## CsZnUSe₃ (space group #63)
r2SCAN+rVV10 shifted to the HSE06 gap results
calculated offset of the absorption onset above the band gap: 0.04 eV
E_onset (direct absorption, α = 10/μm): 1.44 eV
589 nm absorption coefficient due to k-conserving transitions: 4.6 per μm
ideal solar conversion efficiency of a 0.5 micron thick PV cell without phonon-assisted absorption: 32.5 %

## Mg₂Hg₂RuO₆ (space group #12)
r2SCAN shifted to the HSE06 gap results
calculated offset of the absorption onset above the band gap: 0.39 eV
E_onset (direct absorption, α = 10/μm): 2.75 eV
589 nm absorption coefficient due to k-conserving transitions: 0.00 per μm
ideal solar conversion efficiency of a 0.5 micron thick PV cell without phonon-assisted absorption: 9.5 %

## Mn₃TiO₆ (space group #1)
r2SCAN+U shifted to the HSE06 gap results
calculated offset of the absorption onset above the band gap: 0.17 eV
E_onset (direct absorption, α = 10/μm): 1.63 eV
589 nm absorption coefficient due to k-conserving transitions: 14 per μm
ideal solar conversion efficiency of a 0.5 micron thick PV cell without phonon-assisted absorption: 26.6 %

## Rb2LiAlBi2 (space group Ibam)
r2SCAN+rVV10 shifted to the HSE06 gap results
calculated offset of the absorption onset above the band gap: 0.15 eV
E_onset (direct absorption, α = 10/μm): 1.84 eV
589 nm absorption coefficient due to k-conserving transitions: 13 per μm
ideal solar conversion efficiency of a 0.5 micron thick PV cell without phonon-assisted absorption: 27.9 %

## Na3Sr2EuSb2As (space group Amm2)
r2SCAN+rVV10 shifted to the HSE06 gap results
calculated offset of the absorption onset above the band gap: 0.00 eV
E_onset (direct absorption, α = 10/μm): 3.09 eV
589 nm absorption coefficient due to k-conserving transitions: 4.7 per μm
ideal solar conversion efficiency of a 0.5 micron thick PV cell without phonon-assisted absorption: 31.5 %

## CaGa6Te10 (space group C2)
r2SCAN+rVV10 shifted to the HSE06 gap results
calculated offset of the absorption onset above the band gap: 0.26 eV
E_onset (direct absorption, α = 10/μm): 2.65 eV
589 nm absorption coefficient due to k-conserving transitions: 3.0 per μm
ideal solar conversion efficiency of a 0.5 micron thick PV cell without phonon-assisted absorption: 20.6 %

## LiPaAsN (space group P4/nmm)
r2SCAN shifted to the HSE06 gap + SOC results
calculated offset of the absorption onset above the band gap: 0.13 eV
E_onset (direct absorption, α = 10/μm): 1.43 eV
589 nm absorption coefficient due to k-conserving transitions: 38 per μm
ideal solar conversion efficiency of a 0.5 micron thick PV cell without phonon-assisted absorption: 7.2 %

## Ba2(O2)F6 (space group P-1)
r2SCAN shifted to the HSE06 gap results
calculated offset of the absorption onset above the band gap: 0.00 eV
E_onset (direct absorption, α = 10/μm): 2.32 eV
589 nm absorption coefficient due to k-conserving transitions: 0.00 per μm
ideal solar conversion efficiency of a 0.5 micron thick PV cell without phonon-assisted absorption: 16.3 %

## Pu2O3 (space group P-3m1)
r2SCAN shifted to the HSE06 gap results
calculated offset of the absorption onset above the band gap: 0.08 eV
E_onset (direct absorption, α = 10/μm): 2.31 eV
589 nm absorption coefficient due to k-conserving transitions: 0.00 per μm
ideal solar conversion efficiency of a 0.5 micron thick PV cell without phonon-assisted absorption: 16.7 %

## GeH3SCl3 (space group Cm)
r2SCAN+rVV10 shifted to the HSE06 gap results
calculated offset of the absorption onset above the band gap: 0.02 eV
E_onset (direct absorption, α = 10/μm): 3.38 eV
589 nm absorption coefficient due to k-conserving transitions: 0.00 per μm
ideal solar conversion efficiency of a 0.5 micron thick PV cell without phonon-assisted absorption: 7.5 %

## AgCuTiTe₃ (space group #12)
r2SCAN+rVV10 shifted to the HSE06 gap results
calculated offset of the absorption onset above the band gap: 0.18 eV
E_onset (direct absorption, α = 10/μm): 0.91 eV
589 nm absorption coefficient due to k-conserving transitions: 37 per μm
ideal solar conversion efficiency of a 0.5 micron thick PV cell without phonon-assisted absorption: 14.9 %

## Mg₂ScNpN₄ (space group #10)
r2SCAN shifted to the HSE06 gap results
calculated offset of the absorption onset above the band gap: 0.15 eV
E_onset (direct absorption, α = 10/μm): 2.41 eV
589 nm absorption coefficient due to k-conserving transitions: 0.00 per μm
ideal solar conversion efficiency of a 0.5 micron thick PV cell without phonon-assisted absorption: 14.1 %

## CaAcMo₂O₈ (space group #82)
r2SCAN+U shifted to the HSE06 gap results
calculated offset of the absorption onset above the band gap: 0.20 eV
E_onset (direct absorption, α = 10/μm): 4.20 eV
589 nm absorption coefficient due to k-conserving transitions: 0.96 per μm
ideal solar conversion efficiency of a 0.5 micron thick PV cell without phonon-assisted absorption: 12.4 %

## La6ReO12 (space group R-3)
r2SCAN shifted to the HSE06 gap results
calculated offset of the absorption onset above the band gap: 0.10 eV
E_onset (direct absorption, α = 10/μm): 4.25 eV
589 nm absorption coefficient due to k-conserving transitions: 0.00 per μm
ideal solar conversion efficiency of a 0.5 micron thick PV cell without phonon-assisted absorption: 6.1 %

## CoPuBr₆ (space group #12)
r2SCAN+U+rVV10 shifted to the HSE06 gap results
calculated offset of the absorption onset above the band gap: 0.10 eV
E_onset (direct absorption, α = 10/μm): 2.56 eV
589 nm absorption coefficient due to k-conserving transitions: 0.81 per μm
ideal solar conversion efficiency of a 0.5 micron thick PV cell without phonon-assisted absorption: 17.0 %

## Al₂VO₅ (space group #63)
r2SCAN+U shifted to the HSE06 gap results
calculated offset of the absorption onset above the band gap: 0.20 eV
E_onset (direct absorption, α = 10/μm): 4.61 eV
589 nm absorption coefficient due to k-conserving transitions: 0.00 per μm
ideal solar conversion efficiency of a 0.5 micron thick PV cell without phonon-assisted absorption: 11.4 %